Simulation summary

PET-OMat-S (machine-learned potential) predicts that MnAu5 (P-62m) (+2.25% shear strain between [0001] and [1-100]) has a lowest q = 0 optical phonon frequency ν_opt (minus sign if imaginary) of 48.72 1/cm.
MS-PBEl predicts that NbO2 (C2/m) has an electronic DOS in a window of about ±0.4 eV centered on the Fermi energy of 0.410 states/eV per atom.
DFT-r2SCAN gives AuCu3 (I4/mmm) an a-axis length of 3.738 Å, a cell parameter along the c axis of 7.465 Å, a mass per unit volume of 12.34 g/cm^3 and an average nearest-neighbor distance ⟨d_NN⟩ of 2.641 Å.
DFT-PBEsol predicts that LiSr2AgO4 (P4/mmm) has a lowest q = 0 optical phonon frequency ν_opt (minus sign if imaginary) of 100.4 1/cm.
DFT-r2SCAN gives PtTiCuAl3 (Pmm2) a mass per unit volume of 6.347 g/cm^3, an average nearest-neighbor distance ⟨d_NN⟩ of 2.523 Å, an a-axis length of 4.095 Å, a lattice parameter b of 4.131 Å, a cell parameter along the c axis of 5.993 Å and an avg. NN distance at the Ti site (10 neighbors) of 2.778 Å.
DSH predicts that AgCNS (R3m) (ε_[1-100] = +1%, uniaxial) has a theoretical E_g^dir of 5.284 eV.
DFT-PBEsol predicts that ordered PbS0.5Se0.5 (C2/m) ((001) plane strained biaxially by -2%) has a lowest q = 0 optical phonon frequency ν_opt (minus sign if imaginary) of 44.56 1/cm.
DFT-HSE06 gives CuAu2Zn3 (P4/mmm) a formation enthalpy of -0.21 eV per atom.